Compound; Symmetry; Functional; Calculated band gap [eV]
KMnPaO5; C2/c; HSE06; 2.1